Simulation summary

- Sn$_3$SSe$_2$Te$_3$ [P3m1, #156]: r2SCAN+rVV10 density 5.943 g/cm³, mean distance to the nearest neighbour 2.804 Å, lattice constant a 3.941 Å, lattice constant c 19.30 Å, mean distance from the Sn site to its first shell of neighbours 2.801 Å
- W5Se2 [I4/mmm]: rVV10 density 14.11 g/cm³, mean distance to the nearest neighbour 2.719 Å, lattice constant a 3.201 Å, lattice constant c 24.74 Å, mean distance from the W site to its first shell of neighbours 2.911 Å